RuIr3 [#12], Ni_{Ir} (site 3 of 3), 1 of 24 replaced | DFT (LDA) (remark: doubtful: it includes the strain energy of another functional's geometry) | substitution energy: 0.3 eV
NbCl3Br [C2/m] | HSE06+D3 | lattice constant a: 12.41 Å | lattice constant b: 6.897 Å | lattice constant c: 8.305 Å | density: 3.439 g/cm³ | mean distance to the nearest neighbour: 2.393 Å | β of the conventional cell: 130.7 °